According to DFT-HSE06, cubic ordered Ca$_3$Sn$_{0.5}$Si$_{0.5}$O (Fm$\bar{3}$m) has a Ca$_3$SiO–Ca$_3$SnO mixing energy (Imma endmembers as reference) of 7.181 meV/atom.